crystal; space group; theory; remark; net magnetization [Bohr magnetons per atom]
hexagonal TiCoSi; P-62m; r²SCAN; -; 0.00
orthorhombic HoAlO3; Pnma; HSE06; 4f moments left out; 0.00
orthorhombic Ce3Zr5O16; C222; r²SCANh; -; 0.00
monoclinic La4Ti5Si4O22; C2/m; r²SCAN; the magnetic order is undecided; 0.00
Sc2GeO5; C2/c; r²SCAN+rVV10; -; 0.00
monoclinic Cu8Al3; C2/m; r²SCAN+rVV10; -; 0.00
rhombohedral Zn4SeS3; R3m; r²SCAN; -; 0.00
3C-SiC; F-43m; r²SCAN; -; 0.00
FeSe2; P1; r²SCAN; -; 0.30
L21 ScAu2In; -; r²SCAN+rVV10; -; 0.00
tetragonal Pb16Ti15VO48; I4/mmm; r²SCANh; the magnetic order is undecided; 0.01
orthorhombic Lu3B5O12; Pmna; r²SCAN; -; 0.00
orthorhombic NbTe5; Cmcm; r²SCAN+D4; -; 0.00
hexagonal LiMn6Ge6; P6/mmm; r²SCAN; the magnetic order is undecided; 1.10
orthorhombic MgPdTe; Pnma; r²SCAN; -; 0.00
rhombohedral Sn3S4; R-3m; r²SCAN+rVV10; -; 0.00
orthorhombic Zn2TaN3; Cmc21; HSE06+D3; -; 0.00
tetragonal Mn3FeGa4; P4/mmm; r²SCAN; the magnetic order is undecided; 0.10
Ba2Sr2As2O; I4/mmm; r²SCAN; -; 0.00
orthorhombic SrCd2Cl6; Pbcn; r²SCAN; -; 0.00
rhombohedral Sr3Al2O6; R3; r²SCAN; -; 0.00
orthorhombic LiHf2Al5; Pbam; r²SCAN; -; 0.00
tetragonal Mg7ZnGa16Si8As32; I-42m; r²SCANh; -; 0.00
orthorhombic Y2Cu2Zn; Immm; PBEsol; -; 0.00